Ba2SrCaTi4O12 in I4mm / DFT (PBEsol) / highest zone-centre vibration of the computed cell 814.4 cm⁻¹
Li4CuNCl2 in Immm, (010) face, 14.7 Å film / hybrid DFT (HSE06) / electron affinity 1.38 eV
MgLuAlO4 in R3m, (11-20) surface, 6.7 Å film / HISS / electron affinity 1.50 eV
rock-salt NpS, (001) face, 8.1 Å film / HISS / largest spin moment on one atom 3.535 μB
Sc2GeTe4 in I-4m2, (100) face, 8.7 Å film / HSEsol / ionization potential 5.11 eV
Sr2ZrO4 in Pbam, (010) face, 10.2 Å film / DFT (r2SCAN) / electron affinity 1.03 eV
Ba4SrAu in P21/m, (010) surface, 16.7 Å film / DFT (r2SCAN) / surface energy 0.33 J/m²
AgZn2AlSe4 in I-42m / DFT (PBEsol) / calculated widest gap near the Fermi level 1.043 eV / calculated gap between filled and empty levels 1.043 eV
ScAgF4 in P21/c / hybrid DFT (HSE06) / calculated band gap 4.22 eV
Ruddlesden-Popper Ba2SnO4, gold at the tin position (AuSn), 1 in 5 / r2SCAN+D3(BJ)-ATM / substitution energy 6.34 eV
BiSeI in P21/m, ultrathin sheet, 3 layers / HSE12 / ionization potential 6.66 eV [observed: BiSeI (Pnma): ionisation energy = 6.3 eV (approximate, BiOI contamination on sample surface)]
Sn5STe4 in C2/m, neutral tin vacancy (VSn) (site 3 of 3), 30-atom cell, from the pure elements / hybrid DFT (HSE06) (remark: doubtful: it includes the strain energy of another functional's geometry) / formation energy 0.60 eV
PdIn2 in Fddd / vdW-DF3-opt2 / density of states within about 0.4 eV of the Fermi level 0.363 states/eV per atom
Zn3Ga2Sn3N8 in P-4, C substituting for N (next to 1 Ga, 2 Sn and 1 Zn), 12.5% C / DFT (LDA) / calculated widest gap near the Fermi level 0.385 eV / calculated gap between filled and empty levels 0.000 eV
GeSbTe3, S substituting for Te (next to 1 Ge and 2 Sb) in a sheet, 4.17% S / r2SCAN+SOC / density of states within about 0.4 eV of the Fermi level 0.473 states/eV per atom
TiAgAl2 in P4mm, neutral aluminum vacancy (VAl) (next to 4 Ag and 8 Al), 32-atom cell, from the pure elements / SevenNet-0 (machine-learned potential) / formation energy 0.69 eV
B-Ta2O5 in C2/c, selenium at the tantalum position (SeTa), 1 in 12 / rev-vdW-DF2 / net spin moment of the cell 0.999 μB / largest spin moment on one atom 0.177 μB
Ag3Te2 in P-421m, (001) face, 20.5 Å film / BLYP / density of states within about 0.2 eV of the Fermi level 0.730 states/eV per atom
VCo in Pm-3m / DFT (PBEsol) / calculated band gap 0.00 eV
KMnCl3 in P21/m, (001) face, 8.0 Å film / hybrid DFT (HSE06) (remark: not the ground state) / ionization potential 6.92 eV
SmC3O6H3 in R3m / DFT (PBEsol) / density of states within about 0.4 eV of the Fermi level 0.439 states/eV per atom / spin polarisation near the Fermi level 98.63 % / largest spin moment on one atom 5.003 μB
Cd8S7Se in Pmm2, manganese at the cadmium position (MnCd) (site 2 of 6), 1 in 16 / r2SCAN+rVV10 / net spin moment of the cell 5 μB / largest spin moment on one atom 4.352 μB
Cu2ZnSnSe4 in I-42m, gallium at the copper position (GaCu), 1 in 10 / hybrid DFT (HSE06) / calculated gap between filled and empty levels 0.000 eV
La3AgAl3Ge2 in P31m, neutral Ge interstitial, 27-atom cell, from the pure elements / PET-OMAD-S (machine-learned potential) / formation energy 1.06 eV